DFT results

Crystal, Space group, System, Theory, Remark, Specific surface energy [J/m²]
ScVMnCo, P4mm, "(110) surface, 6.2 Å film", AM05, doubtful: it includes the strain energy of another functional's geometry, 2.40
high-temperature clinoenstatite (MgSiO3), -, "(0 0 1)-oriented surface, 9.8 Å film", r2SCAN+rVV10, doubtful: it includes the strain energy of another functional's geometry, 1.41
(11-20)-oriented Ga1 Se1 surface, "P63/mmc, #194", 9.6 Å film, PET-MAD-S 1.6 (machine-learned potential), -, 0.20
W3Ag, Pm-3m, "(111) surface, 6.9 Å film", EAM (force field), -, 1.85